DFT results

| Formula | Space group | System | Functional | Remark | Calculated band gap [eV] | measured |
|---|---|---|---|---|---|---|
| Ti₆ZnGa | Pm3̄ | (001) in-plane biaxial strain of +1.5% | PBEsol | - | 0.00 | - |
| Cl | I4/mmm | - | GW (G0W0 from PBE) | - | 0.00 | - |
| C₆H₁₄F₂N₂O₁₀Sn₂ | P1̄ | 1 GPa | sX-LDA | - | 3.61 | - |
| Cd3ZnS3Se | R3m | on the lattice of Pb3ZnS3Se | PBEsol | doubtful: the gap is so narrow that the bands may be crossed or inverted | 0.13 | - |
| C₁₈H₈N₄O₂ | C2/m | - | LDA | - | 1.08 | - |
| In₄N₃P | Cm | - | AM05 | - | 0.00 | - |
| BaAgInGa₂ | Imm2 | - | vdW-DF | - | 0.00 | - |
| LaScWO6 | P312 | - | GW (G0W0 from r2SCAN) | - | 5.11 | - |
| CO2 | P42/mnm | at 4 GPa | HSE06+D3 | - | 8.51 | - |
| Nb₈Tl | I4/mmm | - | r2SCAN+SOC | - | 0.00 | - |
| Cd4HgZnTe6 | P3m1 | - | HSE06 | - | 1.07 | - |
| ordered Ga₀.₇₅Al₀.₂₅P₀.₅As₀.₅ | Fmm2 | (100) in-plane biaxial strain of +1.5% | HSE06 | - | 1.84 | - |
| BaSrAu3Pb4As | Pmm2 | - | r2SCAN+SOC | - | 0.00 | - |
| Kr | P6₃/mmc | +2% strain along the [11̄00] axis, no transverse cell relaxation | HSE06+D3 | - | 8.63 | unstrained Kr (solid, Fm-3m): band gap 11.7 eV |
| Ti₂Bi | I4/mmm | 6 GPa | r²SCAN | - | 0.00 | - |
| Ga₂Al₅As₄Bi₃ | R3m | same cell size and shape as Ga₂Al₅P₄Bi₃ | optB88-vdW | - | 0.00 | - |
| InAl3N2P2 | P3m1 | - | HSE06 | - | 0.00 | - |
| O1-NiO₂ | P3̄m1 | - | LDA | doubtful: it relaxed to a cell whose proportions differ from the given one's by over 8% | 0.67 | - |
| VSn2Se6 | C2/m | - | r2SCAN+D3(BJ) | - | 0.00 | - |
| Sr₅N₂Se₂ | C2/m | (001) in-plane biaxial strain of +1.5% | r²SCAN | - | 1.03 | - |
| HgCr₂O₄ | I4₁/amd | (100) in-plane biaxial strain of -3% | r2SCAN+rVV10 | - | 0.90 | - |
| SrMoPO₂ | P4/mmm | 16 GPa | HSE06 | - | 0.00 | - |
| Pd₈Sn₃ | C2/m | +4.5% strain along the [100] axis, no transverse cell relaxation | r2SCAN+D3(BJ)-ATM | - | 0.00 | - |
| WMo₂S₆ | - | freestanding sheet, both in-plane lattice constants changed by +1.5% | PBEsol+DMFT | - | 1.28 | - |